Calculations on a freestanding (100)-oriented tetragonal ZrO$_{2}$ (P42/nmc) thin film with a thickness of 8 cation layers (indexed on a 3.6 × 3.6 × 5.2 Å cell, with 1 × (O replaced by NH) on each face per 37 Å² cell) with r2SCAN+rVV10 (remark: not checked against measurements; it may have no barrier to the lower form; sensitive to the arrangement of H; only metastable) yield a magnitude of the difference between its faces' vacuum levels of 0.00 eV.

Calculations on the gas-phase reaction MnCp(CO)2(N2) → MnCp(CO)2 + N2 with a collision-limit estimate on ωB97M(2)//PBE0-D3(BJ) (remark: not checked against measurements; far from the other functionals; a ground state's spin is unsure) yield a log10 of an upper bound on the high-pressure rate constant in s⁻¹ (200 °C) of -1.8, a log10 of an upper bound on the high-pressure rate constant in s⁻¹ (300 °C) of 1.8 and a log10 of an upper bound on the high-pressure rate constant in s⁻¹ (400 °C) of 4.3.

Calculations on the reaction O-H* + WCl5 → O-WCl4* + HCl at a full inhibitor layer of acetylacetone (enol) (bound by Hacac + OH* → C5H7O2* + H2O; 3.6 per nm²), less one molecule per cell, on amorphous Al$_{2}$O$_{3}$ with 7.2×10¹⁴ OH/cm² (1.11 nm² cell, gas at 10 Pa) with transition-state theory on HSE06-D3(BJ)//r2SCAN+rVV10 (remark: not checked against measurements; a product has no bond to the surface, and might desorb; a surface atom is drawn up, over an unknown barrier; from a constrained structure, not a true saddle; one patch of a glass that a learned potential made; the slab has a lower form; the top may be a constrained point on the way into the layer; with estimated vibrations) yield a log10 of the net rate per site in s⁻¹, ignoring competing reactions (250 °C) of 3.7, a log10 of the net rate per site in s⁻¹, ignoring competing reactions (400 °C) of 2.7 and a log10 of the net rate per site in s⁻¹, ignoring competing reactions (550 °C) of 2.1.

Calculations on the reaction W((CH3)3CN)* → W* + (CH3)3CN* on Si-terminated tetragonal WSi2(112) with rev-vdW-DF2 (remark: this method missed its lab check; no saddle was found on the path) yield an energy of the proposed path's top above the adsorbed reactant of 1.36 eV.

Calculations on a bilayer of GaSe-type Ga2SSe (Se-Ga-Ga-S from the bottom) on H-MoTe2 sliding from AbA BccB to AbA CaaC stacking (sites lettered from the bottom, anions in capitals, strained to a common lattice) with HSE06-D3(BJ) on r2SCAN+rVV10 geometries (remark: not checked against measurements) yield a change in the electrostatic potential step (vacuum above minus below) of 53.9 mV and a switchable 2D polarization (half the magnitude of the change in the vertical dipole per area) of 0.239 pC/m.

With HSE06, we obtain for a complex of aluminum substituting for silicon and a nitrogen monovacancy in β-Si$_{3}$N$_{4}$ [P6$_{3}$/m, no. 176] (charge -1, spin 1/2, on the N site with 3 Si at a mean 1.73 Å, about Cs symmetry, nucleus: Si with 3 N at 1.76 to 1.78 Å, with the most spin) a net spin on the atom (in its Voronoi cell) of 0.302 electrons, a net s spin on the atom (in its PAW sphere) of 0.078 electrons, a net p spin on the atom (in its PAW sphere) of 0.098 electrons and a net d spin on the atom (in its PAW sphere) of 0.006 electrons.

With ωB97M-V//ωB97X-D3(BJ), we obtain for the gas-phase ion-pair formation e⁻ + AcOtBu → (CH3)3COCO⁺ (as loosely held pieces) + CH3⁻ + e⁻ (parent molecule: tert-butyl acetate) (remark: not checked against measurements) a thermochemical threshold energy at 0 K of 9.52 eV.

With PBE0-D3(BJ)//ωB97X-D3(BJ), we obtain for the gas-phase dissociation GaI → Ga + I (remark: not checked against measurements) a bond dissociation energy at 0 K of 3.49 eV.